diamond-cubic germanium, V$_\text{Ge}$ center, at the measured lattice, charge -1, spin 1/2, about Cs symmetry, nucleus: Ge with 3 Ge at 2.49 Å, with the most spin by r²SCAN on HSE06 geometries (remark: probably depends on the cell's size; sensitive to the k-mesh) -> net spin on the atom (in its Voronoi cell) 0.260 electrons
α-quartz SiO2(0001) with 9.7 geminal silanols per nm², etch step (*O)2SiCl2 + HF(g) → (*O)SiCl2F + *OH (HF breaking the Si-O back bond), 1.44 nm² cell by r²SCAN+rVV10 -> change in the cell's outward dipole (with the products adsorbed, from the surface before the step) -0.11 e Å
vacant O site near the interface of the HfO$_{2}$/SiO$_{2}$ stack on the (001) face of Si, 2.6 Å into the amorphous SiO2 from interface 1, the upper (001) face of Si against SiO2, total charge 0, reaction: among the atoms of Si-Si + HF, a step that breaks F-H and forms Hf-O, O-Hf, Si-H and Si-F by HISS (remark: one path at one site in one model; a more direct path may be much lower; the reactants have a lower arrangement; not checked against measurements) -> forward barrier 0.87 eV
wurtzite GaN co-doped with Mg (16.7% of cation sites) and Zr (16.7% of cation sites), (0001) film, equibiaxial strain +2%, one SQS realization, cell contents Ga$_{32}$Mg$_{8}$Zr$_{8}$N$_{48}$ by r²SCAN+rVV10 -> mean Bader charge of Ga 1.64 e, mean Bader charge of Mg 1.70 e, mean Bader charge of Zr 2.31 e, mean Bader charge of N -1.76 e
reaction Ir(MeCp)(chd)* → Ir(cyclo[C(CH2)CHCHCHCH])(chd)* + H* on Ir(111) precovered with 3.7 NH per nm², 1.61 nm² cell, chd: 1,3-cyclohexadiene by optB88-vdW//rev-vdW-DF2 (remark: the same calculation in rev-vdW-DF2 missed its lab check on clean surfaces' barriers; the search may have missed a lower arrangement of the layer; any barrier to entering the layer is left out) -> energy of the transition state relative to the gas-phase reactant 0.14 eV
fluorosilicate glass (SiOF) with 7% F (modelled as Si36F8O68), reaction Si-F + H2 → Si-H + HF of one molecule with one Si-F bond, at one 1.58 Å bond picked as typical, with the attacked Si bonded to F at 1.58, O at 1.61, O at 1.61 and O at 1.61 Å, and the leaving F to 1 Si, before the molecule comes by r²SCAN+rVV10 (remark: the glass is a bond-switching model) -> Bader charge of the attacked Si 3.28 e, Bader charge of the leaving F -0.84 e
layer of adsorbed SiF on Si/Ti-terminated C54-phase TiSi$_{2}$(131) (lattice parameters a < b < c), slab cell with a surface area of 1.11 nm² by r²SCAN+rVV10//rev-vdW-DF2 (remark: not checked against measurements; at best metastable in rev-vdW-DF2) -> mean formation energy per adsorbate (0.9 per nm², against HF(g), SiH4(g) and H2(g)) -2.06 eV
surface dissociation step CH$_{3}$CHCHC(CH$_{3}$)O* + * → CH$_{3}$CCHC(CH$_{3}$)O* + H* on Al/Ni-terminated NiAl(110) by rev-vdW-DF2 (remark: this method missed its lab check) -> activation barrier from the adsorbed reactant 0.87 eV, energy of the transition state relative to the gas-phase reactant -0.47 eV